Simulation summary

compound  space group  case  theory  remark  result
amorphous HfO2 with 6.7 OH/nm²  -  (cyclopentadienyl)tris(dimethylamido)hafnium adsorbed on a full inhibitor layer of butanoic acid (bound by nPrCOOH + OH* → C4H7O2* + H2O; 5.0 per nm²), less one molecule per cell,, 1.19 nm² supercell  ωB97M-V//r2SCAN+rVV10  not checked against measurements; one patch of a glass that a learned potential made  molecular adsorption energy (negative if bound) -1.16 eV
alpha-Al2O3  R-3c  Ge on Al's site next to a vacancy of Al, charge 0, spin 1, about C1 symmetry, nucleus: Ge with 6 O at 1.84 to 1.95 Å, part of the defect, 3.81 Å from the atom with the most spin  HSE06  the ground state is unsure; the isotropic part lacks core polarization  principal ⁷³Ge hyperfine value (smallest in size) 0.14 MHz; principal ⁷³Ge hyperfine value (middle in size) 0.23 MHz; principal ⁷³Ge hyperfine value (largest in size) 0.25 MHz
alpha-quartz SiO2  P3_221  fluorine–phosphorus defect pair (F(O)–P(Si)), charge -1, spin 1/2, about C1 symmetry, nucleus: O with 2 Si at 1.59 to 1.71 Å, 2.98 Å from the atom with the most spin  r2SCAN on HSE06 geometries  this charge is never the stable one; in a test radical the isotropic part was over 25% off the all-electron value  isotropic ¹⁷O hyperfine coupling a -58.9 MHz; axial ¹⁷O hyperfine coupling b (A∥ = a + 2b) -3.16 MHz
aqueous [Al(C2F3O2)(H2O)5]²⁺  -  octahedral, singlet, ligand bound by 1 carboxyl O; ligand, in any protonation state: trifluoroacetate  ωB97M-V/SMD//B3LYP-D4 with no outer waters  -  HOMO energy -11.464 eV; LUMO energy (may be a diffuse state) 0.279 eV; continuum solvation energy -1036.0 kJ/mol; dipole moment (about the center of mass) 30.59 D
amorphous GaZnO_x (Ga/Zn = 5/1)  -  O atom (bonded to 4 Ga; to 3 Ga without the defect; 3.72 Å from the defect) at an O vacancy (charge 0; the missing O was bonded to 3 Ga; nearest metals Ga at 1.5 Å, Ga at 1.6 Å, Ga at 2.2 Å, Ga at 3.4 Å and Ga at 3.7 Å)  r2SCAN  such values missed their lab check; a learned potential made the glass  quadrupole coupling C_Q of ¹⁷O 3.09 MHz; field-gradient asymmetry η 0.19
anatase TiO2 with 1 Sn for Ti in 8 formula units  -  stress-free, space group P-42m  r2SCAN+rVV10  not checked against measurements  shortest lattice constant 3.792 Å; middle lattice constant 3.792 Å; longest lattice constant 9.702 Å; volume per formula unit 34.88 Å³; largest displacement from an ideal site 0.10 Å
displacement of H2O from [Ru(H2O)6]³⁺ by C2H4N4 to form [Ru(C2H4N4)(H2O)5]³⁺ in aqueous solution  -  ligand, in any protonation state: 3-amino-1,2,4-triazole  LC-ωPBE-D3(BJ)/SMD//B3LYP-D4 with no outer waters  the same calculation in ωB97M-V/SMD missed its lab check; the method's mean absolute error on like measurements is 8.8 log units  log10 of the binding constant at 25 °C 12.4
polar orthorhombic (Pca21) HfO2 with Al on 6.25% of the cation sites and Nb on 6.25% of the cation sites  -  (001)-oriented film, ε = 0% (biaxial), one Hf28Al2Nb2O64 special quasirandom structure, monodomain, x1 along the long cell axis, x3 along P referenced to fluorite  LDA  not checked against measurements  piezoelectric constant d33,f of a clamped film (along its normal) -3.85 pm/V
NH2- and NH-covered beta-phase Si3N4(0001) (6.0 and 6.0 per nm², respectively)  -  surface N atom (bonded to 2 H and 2 Si; donating 2 H bonds to N; 1.4 Å below the adsorbate-free surface's top heavy atom) beside intact adsorbed TiI4, areal coverage of 0.67 per square nanometer  r2SCAN on r2SCAN+rVV10 geometries  a bond of the surface opens  Bader charge of N (ground state) -1.82 e; Bader charge of N (with the core hole, counting its charge) -1.56 e
2H-MoTe2 (P63/mmc) with As on 2.08% of the Te sites (5.4×10²⁰ cm⁻³)  -  bulk layered crystal, periodic array of neutral dopants, at the undoped r2SCAN+rVV10 lattice, no spin-orbit coupling  TASK on r2SCAN+rVV10 geometries  not checked against measurements  Fermi level below the valence band edge (undoped host with as many holes in rigid bands) 0.131 eV; density of states at the Fermi level (undoped host with as many holes in rigid bands) 7.9e+21 per eV per cm³
hexagonal CdSe  -  tantalum on the cadmium site (Ta(Cd))  HSE06  -  distance from the Ta atom to its nearest neighbour, Se (charge +3) 2.41 Å; displacement of the Ta atom from the lattice site (charge +3) 0.02 Å; distance from the Ta atom to its nearest neighbour, Se (charge +2) 2.48 Å; displacement of the Ta atom from the lattice site (charge +2) 0.02 Å
N_O in a-InGaZnO4 (cooling rate 270 K/ps)  -  original local environment of the O site: 1 Ga at 1.83 Å, 1 Zn at 2.02 Å, 2 In at 2.14 and 2.21 Å  HSE06 (relaxed in HSE06)  a learned potential made the glass; not checked against measurements, and a related check on crystals missed; one site in one model  effective correlation energy U -0.03 eV
Fe adatom on Mo(110)  -  -  r2SCAN+rVV10  this method missed its lab check on barriers  hopping diffusion barrier in the easiest direction 0.406 eV
2H-MoSe2  -  tantalum on the molybdenum site (Ta(Mo))  r2SCAN+rVV10 with HSE06 band edges  a further charge may be stable; this method missed its lab check  highest stable charge 0.00 e; lowest stable charge -1 e
the reaction AlI3* → AlI2* + I* on Al/Ir-terminated IrAl(110)  -  -  harmonic transition-state theory on r2SCAN+rVV10//rev-vdW-DF2  the same calculation in rev-vdW-DF2 missed its lab check on barriers; it probably has a faster way to split  log10 of the forward rate constant in s⁻¹ (200 °C) 12.3; log10 of the forward rate constant in s⁻¹ (300 °C) 12.3; log10 of the forward rate constant in s⁻¹ (400 °C) 12.3; log10 of the backward rate constant in s⁻¹ (300 °C, per site at unit coverages) 11.5; log10 of the reaction probability per collision from the gas (300 °C) 0.0
Cl-terminated Ge(001)-(2×1)  -  reaction SiH3(g) + Cl* → SiH3Cl(g) (abstraction by a radical) at a surface Ge atom, 2.56 nm² surface cell  RPBE//r2SCAN+rVV10  r2SCAN+rVV10 missed its lab check on barriers; no saddle was found; the barrier from the intact adsorbed state is unknown  overall barrier (largest rise from any state to a later one, desorption included) 0.00 eV